Formula & Space group & System & Method & Remark & Result \\
\hline
ZrSi$_{5}$N$_{8}$ & F$\bar{4}$3m & fixed GeSi$_{5}$N$_{8}$ cell & GLLB-SC & - & hole mass (harmonic mean over directions) 1.508 m_e \\
Pt$_{9}$AuSn$_{2}$ & P4/mmm & (001) in-plane biaxial strain of +1% & HSE06 & doubtful & energy relative to the unstrained cell 1.365 meV/atom \\
Ag$_{3}$CuRu$_{2}$ & Amm2 & - & SevenNet-l3i5 (machine-learned potential) & - & shear modulus (Hill average) 25.05 GPa; Young's modulus (Hill average) 70.99 GPa; Poisson's ratio (Hill average) 0.417; longitudinal speed of sound in a polycrystal 4.098 km/s; transverse speed of sound in a polycrystal 1.547 km/s; elastic Debye temperature 209.2 K \\
MoRu$_{3}$NiSi$_{7}$ & Pmm2 & - & PET-OMat-S (machine-learned potential) & doubtful: it relaxed to a cell whose proportions differ from the given one's by over 8%; without LO-TO splitting & top optical phonon 358 cm-1 \\
CrMn$_{2}$Al$_{5}$ & I4/mmm & - & HSE06 & doubtful & volume 15 Å³/atom \\
Ti2TaAl3 & Cmmm & -3.6% uniaxial strain along [100] & AM05 & - & density of states within about 0.2 eV of the Fermi level 0.704 states/eV per atom \\
Ni$_{2}$Ru$_{3}$ & Immm & - & LDA & - & density of states within about 0.2 eV of the Fermi level 1.368 states/eV per atom \\
NaCl$_{3}$ & R$\bar{3}$m & under uniaxial strain of +0.5% in the [1$\bar{1}$00] direction & PBEsol & doubtful & hole mass (harmonic mean over directions) 2.342 m_e \\
SrNiSn3 & I4mm & - & SCAN+rVV10 & doubtful: it includes the strain energy of another functional's geometry & energy of formation -0.5 eV/atom \\
Cd$_{3}$ZnSSe$_{3}$ & P3m1 & under uniaxial strain of -0.75% in the [1$\bar{1}$00] direction & LDA & - & computed smallest direct gap 0.466 eV \\
Ba$_{3}$Ta$_{2}$CrO$_{9}$ & P$\bar{3}$m1 & under uniaxial strain of +2% in the [0001] direction & r2SCAN+rVV10 & - & volume 13 Å³/atom \\
Mn$_{2}$InAl & P4/mmm & - & optB86b-vdW & doubtful: the cells may differ in a second way, such as a distortion that only some of them made, so their differences needn't come from the stated change & net moment 1.2 μB/atom \\
TiGeO$_{4}$ & Cm & - & r2SCAN & - & hole mass (harmonic mean over directions) 4.680 m_e \\
HfV$_{6}$Mn$_{2}$ & C2/m & - & HISS & - & volume 13 Å³/atom \\
MgRhCo$_{2}$C & P4/mmm & (001) in-plane biaxial strain of +2.25% & MN15-L & - & net moment 0.5 μB/atom \\
InSbSe$_{4}$ & P$\bar{1}$ & - & rVV10 & - & density of states within about 0.4 eV of the Fermi level 0.402 states/eV per atom \\